DFT results

NaCl(110) on InGaP2(112) [zincblende (110)], lattice match 3 / r2SCAN+rVV10 / work of separation (WoS) 0.721 J/m² / shortest interfacial contact distance 2.55 Å / interfacial dipole -1.37 eV